When CuInPdZr (F4̄3m) is calculated with TPSS, the D(E) averaged from about 0.2 eV below to about 0.2 eV above EF is 0.385 states/eV per atom and the average Fermi velocity is 4.739 10⁵ m/s.

When BaGeIrO₆ (P312) ((0001) biaxial strain, ε = +1%) is calculated with N12, the D(E) averaged from about 0.2 eV below to about 0.2 eV above EF is 0.445 states/eV per atom, the spin polarization near the Fermi level is 44.47 %, the maximum spin magnetic moment on a single atom is 1.237 Bohr magnetons, the strain energy is 2.031 meV per atom and the ⟨σ∥⟩ (tension positive) is 2.539 GPa.

We ran optPBE-vdW on In2S2Te (R3m) and found that its D(E) averaged from about 0.2 eV below to about 0.2 eV above EF is 0.287 states/eV per atom.

We ran DFT (r2SCAN) on AuIn₂Ti₃ (P4/mmm) ((001) biaxial strain, ε = +1.5%) and found that its D(E) averaged from about 0.2 eV below to about 0.2 eV above EF is 0.857 states/eV per atom, its strain energy is 3.808 meV per atom and its ⟨σ∥⟩ (tension positive) is 2.480 GPa.